Calculated properties

## ordered SnSTe₀.₇₅Se₀.₂₅, 2D sheet, both in-plane lattice constants changed by +1%
GGA-PBEsol results
average nearest-neighbor distance: 2.698 Å
thickness t measured between outermost atomic centres: 3.270 Å
shortest bond length from Se to its first coordination sphere: 2.698 Å
distance from Se to its farthest first-shell neighbor: 2.698 Å

## Fe2InO4 (space group R-3m), +3% biaxial strain in the (0001) plane, other dimensions held
GGA-PBEsol results
average nearest-neighbor distance: 2.042 Å
shortest bond length from Fe to its first coordination sphere: 2.005 Å
distance from Fe to its farthest first-shell neighbor: 2.165 Å

## Ge2PBr, sheet, -2.4% biaxial strain in its plane
GGA-PBE results
average nearest-neighbor distance: 2.497 Å
thickness t measured between outermost atomic centres: 8.774 Å
shortest bond length from Ge to its first coordination sphere: 2.410 Å
distance from Ge to its farthest first-shell neighbor: 2.932 Å

## InS (space group C2/m), on the lattice of InSe
PBE+D3(BJ) results
average nearest-neighbor distance: 2.585 Å
⟨dNN⟩ (S site, 3-fold coordination): 2.615 Å

## β-GaSe (space group P63/mmc), +3.38% shear strain between [1-100] and [0001]
PBE+D3(BJ) results
average nearest-neighbor distance: 2.459 Å
shortest bond length from Se to its first coordination sphere: 2.475 Å
distance from Se to its farthest first-shell neighbor: 2.478 Å

## rhombohedral tungsten disulfide, [1-100]–[0001] shear strain: +3.6%
PBE+D3(BJ) results
average nearest-neighbor distance: 2.404 Å
shortest bond length from S to its first coordination sphere: 2.404 Å
distance from S to its farthest first-shell neighbor: 2.411 Å

## ordered LiTa₀.₅Nb₀.₅O₃ (space group R-3, No. 148), +3% uniaxial deformation along [11-20], cell otherwise fixed
GGA-PBE results
average nearest-neighbor distance: 2.009 Å
shortest bond length from Nb to its first coordination sphere: 1.990 Å
distance from Nb to its farthest first-shell neighbor: 2.018 Å

## VS2, sheet, +3% uniaxial strain in its plane, at right angles to a shortest lattice vector
LDA results
average nearest-neighbor distance: 2.311 Å
thickness t measured between outermost atomic centres: 2.902 Å
shortest bond length from S to its first coordination sphere: 2.311 Å
distance from S to its farthest first-shell neighbor: 2.331 Å
in-plane lateral strain: -0.362 %

## CdZn3S2Se2 (space group P3m1), -3.6% biaxial strain in the (0001) plane, other dimensions held
GGA-PBE results
average nearest-neighbor distance: 2.388 Å
shortest bond length from Cd to its first coordination sphere: 2.500 Å
distance from Cd to its farthest first-shell neighbor: 2.569 Å

## ordered Ta₀.₅Nb₀.₅C (space group P-6, No. 174), -2.4% biaxial (0001) strain at constant perpendicular cell length
GGA-PBEsol results
remark: doubtful: the cell may not be fully relaxed
average nearest-neighbor distance: 2.133 Å
shortest bond length from Ta to its first coordination sphere: 2.123 Å
distance from Ta to its farthest first-shell neighbor: 2.150 Å

## Nb₄VN₅ (space group P-6m2, No. 187), +2% biaxial (0001) strain at constant perpendicular cell length
GGA-PBEsol results
average nearest-neighbor distance: 2.201 Å
shortest bond length from Nb to its first coordination sphere: 2.222 Å
distance from Nb to its farthest first-shell neighbor: 2.234 Å

## FeMnAs (space group P4₂/nmc, No. 137), same cell size and shape as LiMnAs
GGA-PBEsol results
average nearest-neighbor distance: 2.527 Å
⟨dNN⟩ (Fe site, 10-fold coordination): 2.769 Å

## MgCoO₂ (space group Pmmm, No. 47), +2% biaxial (100) strain at constant perpendicular cell length
LDA results
average nearest-neighbor distance: 2.080 Å
shortest bond length from Mg to its first coordination sphere: 2.080 Å
distance from Mg to its farthest first-shell neighbor: 2.119 Å

## ordered Hf₀.₇₅Zr₀.₂₅O₂ (space group P1, No. 1), [010]–[001] shear strain: +4.5%
r²SCAN results
average nearest-neighbor distance: 2.067 Å
shortest bond length from O to its first coordination sphere: 2.023 Å
distance from O to its farthest first-shell neighbor: 2.325 Å

## HfSnS₂Se₂ (space group Cm, No. 8), +2.4% biaxial (001) strain at constant perpendicular cell length
GGA-PBEsol results
average nearest-neighbor distance: 2.591 Å
shortest bond length from S to its first coordination sphere: 2.484 Å
distance from S to its farthest first-shell neighbor: 2.745 Å

## fct iron platinum, +1.6% biaxial (001) strain at constant perpendicular cell length
GGA-PBE results
average nearest-neighbor distance: 2.717 Å
shortest bond length from Fe to its first coordination sphere: 2.717 Å
distance from Fe to its farthest first-shell neighbor: 2.767 Å